Computed values

Heusler Ru2FeSn, (110) surface plane, 8.7 Å thick; GGA-PBEsol; E_vac − E_F 4.67 eV
B1 Ga1 P2 (#156), (11-20) surface plane, 5.2 Å thick; GGA-PBEsol (remark: doubtful: the gap is so narrow that the bands may be crossed or inverted); calculated minimum vertical band gap 0.342 eV
tungsten diselenide, two-dimensional (2D) nanosheet; HSE03; E_vac − E_VBM 5.41 eV
rock-salt sodium hydride, (001) surface plane, 16.8 Å thick; rSCAN; electron affinity χ 0.80 eV
S6 V1 Y1 (#6), two-dimensional (2D) nanosheet, 2L; LDA (remark: doubtful); E_vac − E_F 6.05 eV
K2ClBr (R-3m), (11-20) surface, 4.5 Å film; GGA-PBEsol; E_vac − E_VBM 5.88 eV
S3 Sn1 Sr1 (#62), neutral S vacancy defect (Vac(S)) (next to 2 Sn), 40-atom cell, μ_i = μ_i(pure element); GGA-PBEsol; defect formation energy 1.62 eV
Al3 As2 Ga5 N3 Sb3 (#156); LDA; formation energy per atom -0.12 eV atom⁻¹
C1 N4 Ti5 (#71), (010) surface plane, 4.3 Å thick; r²SCAN; E_vac − E_F 2.63 eV
alpha-quartz germania; r²SCAN (remark: doubtful: it includes the strain energy of another functional's geometry); formation energy per atom -1.74 eV atom⁻¹ [experiment: formation enthalpy = -131.7 kcal/mol, or -1.904 eV/atom (quartz type)]
MoO3-II (P21/m), sheet, 2 layers; r²SCAN; electron affinity χ 6.86 eV [experiment: MoO3 (Pnma): electron affinity = 6.4 eV]
Ag2As2S3TeSe2 (Cm); r²SCAN; electronic DOS in a window of about ±0.4 eV centered on the Fermi energy 0.283 states/eV per atom
C2 Hf1 Ta1 (#166), (11-20) surface plane, 8.0 Å thick; r²SCAN; electronic DOS in a window of about ±0.2 eV centered on the Fermi energy 0.248 states/eV per atom
ordered AlAs0.125P0.875 (#156); SevenNet-l3i5 (machine-learned potential); polycrystalline P-wave velocity 7.396 km/s; transverse elastic wave velocity in the polycrystal 3.989 km/s; Debye temperature derived from elastic moduli 479.4 K
Si4 Ti1 V1 (#38); PET-OMat-S (machine-learned potential); bulk modulus B_0 142 GPa
GaS (P-6m2), sheet, 4 layers; HSE06@PBE; electron affinity χ 3.62 eV